First-principles data

compound	space group	system	method	remark	result	observed
Al3Ga2Zr	-	(001)-oriented film, thickness ≈ 12 Å, indices referred to the ordered cell	N12	-	work function 3.84 eV	-
ordered Sr0.5Ca0.5O2	C2/m	(010)-oriented surface, 4.7 Å thick film	HSE06 hybrid DFT	-	calculated band gap 3.74 eV	-
Pb3S3Se2Sn2	I4mm	-	sX-LDA	-	calculated band gap 0.33 eV	-
WO3	P4/nmm	Te substituting for W, 1 in 8	r2SCAN meta-GGA	-	substitution energy 5.68 eV	-
AuLiS2	C2/m	(110)-oriented surface, 12.6 Å thick film	DFT-LDA	doubtful: it includes the strain energy of another functional's geometry	surface energy 1.33 J/m2	-
L12 TiAl3	Pm-3m	-	N12-SX	-	calculated band gap 0.00 eV	TiAl3 (phase not stated): band gap = 0 eV (metallic, no gap)
ordered SrS0.2Se0.8	I4/mmm	(100)-oriented surface, 6.5 Å thick film	DFT (PBEsol)	-	electron affinity 2.62 eV	-
BeGeLiNaSe4	I-4	-	r2SCAN meta-GGA	-	elastic constant C44 24.34 GPa; highest zone-centre vibration of the computed cell 469.4 cm⁻¹; Poisson's ratio (Hill average) 0.329; longitudinal speed of sound in a polycrystal 3.880 km/s; transverse speed of sound in a polycrystal 1.960 km/s; elastic Debye temperature 229.8 K	-
Cd2MgSeTe2	P1	-	r2SCAN meta-GGA	-	volume 32.4 Å³/atom	-
AuIn2	Fm-3m	Hg substituting for In, 1 in 16	BEEF-vdW	-	substitution energy 0.46 eV	-
Pd2ZnZr3	P4mm	Au-for-Pd substitution (13-fold site), 1/8 substitution	MACE-MPA-0 (machine-learned potential)	-	substitution energy 0.45 eV	-
AlGaS2Se	Cmc21	-	HSE06+D3	-	calculated band gap 2.42 eV	-
As2CoO6	P-31m	(10-11)-oriented surface, 9.1 Å thick film	r2SCAN+rVV10	not the ground state	magnetic moment 0.33 μB/atom	-
AuTa5	Cmmm	(100)-oriented surface, 5.1 Å thick film	PET-MAD-S 1.6 (machine-learned potential)	-	surface energy 2.87 J/m2	-
Ba4Ag2Ga	R-3m	neutral Ba vacancy (5-fold site), 28-atom cell, from the pure elements	r2SCAN+SOC	-	formation energy 1.44 eV	-
BaCuSi	P-6m2	(11-20)-oriented surface, 8.2 Å thick film	AM05	-	work function 2.33 eV	-
HfIn4O12Sn2	P1	-	DFT (PBEsol)	-	formation energy -2.00 eV/atom	-
Co5Mn6Pt	Immm	(001)-oriented surface, 6.1 Å thick film	HISS	-	density of states within about 0.2 eV of the Fermi level 0.291 states/eV per atom; spin polarisation near the Fermi level -19.07 %; largest spin moment on one atom 4.143 μB	-
MgV4O10	Amm2	Cr substituting for V (8-fold site), 12.5% Cr	r2SCAN meta-GGA	doubtful: the average over energy may be far from the value at the Fermi level itself, and can even change the other way	density of states within about 0.4 eV of the Fermi level 0.167 states/eV per atom	-
Ni3Rh	I4/mmm	-	PBEsol+SOC	-	magnetic moment 0.66 μB/atom	-
B2Rh5Sc2Ti	P4/mbm	La-for-Sc substitution, 1/8 substitution	r2SCAN meta-GGA	-	density of states within about 0.4 eV of the Fermi level 0.308 states/eV per atom	-
trigonal GeSb4Te7	-	Co-for-Ge substitution, 1/4 substitution	DFT-LDA	-	net spin moment of the cell 2.933 μB; largest spin moment on one atom 1.935 μB	-
Ti2Pt9Ge	P4/mmm	Ni substituting for Pt (site 1 of 4), 1 in 18	r2SCAN meta-GGA	-	density of states within about 0.4 eV of the Fermi level 0.519 states/eV per atom	-
CoMnNi8Pd2	I4mm	-	MS-B86bl	doubtful: it includes the strain energy of another functional's geometry	energy of mixing from CoPdNi4 and MnPdNi4 in the P4mm structure -25.36 meV/atom	-
H2O5V2	C2/m	(100)-oriented surface, 17.9 Å thick film	r2SCAN meta-GGA	-	magnetic moment 0.22 μB/atom	-
HfO4Si	I41/amd	Cd-for-Hf substitution, 1/6 substitution	TM	-	substitution energy 11.93 eV	-
Bi2GeMnS6	R3	neutral Mn-on-Bi antisite (site 2 of 2), simulation box of 30 atoms	DFT (PBEsol)	not the ground state	net spin moment of the cell 13 μB; largest spin moment on one atom 3.865 μB	-
Al3Cd2MgSc2	Immm	-	r2SCAN-L	-	calculated band gap 0.00 eV	-
AgPtScZn	F-43m	-	DFT (PBEsol)	-	volume 16.2 Å³/atom	-
baryte-type CsMnO4	-	(001)-oriented surface, 11.9 Å thick film	SG4	-	electron affinity 4.74 eV	-
Ir2Se3Te3V	Cm	-	SevenNet-0 (machine-learned potential)	-	formation energy -0.33 eV/atom	-
CCdN2	R-3m	Ge-for-N substitution, doped with 3.85% germanium	HSE06 hybrid DFT	-	net spin moment of the cell 1 μB	-